formula; symmetry; system; theory; remark; hole eff. mass (directional harmonic avg.) [mₑ]
YLuO3; P-3m1; 4 + 4 superlattice; DFT (PBE); -; 1.176
LiScSeS; #187; 1/1 superlattice; DFT (PBE); -; 0.652
Al₂B₂N₂AsP; #156; 2/2 superlattice; RPBE; -; 0.329
ordered Cd₀.₅Zn₀.₅Se₀.₅Te₀.₅; #160; -; DFT (PBEsol); -; 0.158
ZrSnS₄; #156; -; DFT-LDA; -; 0.707
ordered Rb₀.₅Li₀.₅Se; #194; -; PBE+D3(BJ); -; 0.901
ordered In₀.₇₅Ga₀.₂₅Te₀.₅Se₀.₂₅S₀.₂₅; #156; 1/1 superlattice; r2SCAN+D3(BJ); -; 0.293
Zn2SeS; P3m1; 4 + 4 superlattice; DFT-LDA; -; 0.338
ordered Mo₀.₅W₀.₅O₃; #166; 2/2 superlattice; LAK; doubtful; 1.690
ordered Mo₀.₅W₀.₅S₁.₅Se₀.₅; #156; 2/2 superlattice; DFT-LDA; -; 0.777
ordered YTa₀.₅Nb₀.₅O₄; #1; 1/1 superlattice; PW91; -; 1.905
ordered NaTa₀.₅Nb₀.₅O₃; #146; -; DFT (PBEsol); doubtful; 4.599